Computed values

AlAsSiS in P3m1, trigonal by rev-vdW-DF2 → hole conductivity effective mass (directional harmonic mean) 0.422 m_0, G_VRH 20.55 GPa, polycrystalline Young's modulus (Hill) 51.28 GPa, elastic constant C11 122.6 GPa, elastic constant C12 27.71 GPa
MgTi2Rh3 in P4/mmm, tetragonal by PBEsol → formation energy -0.76 eV atom⁻¹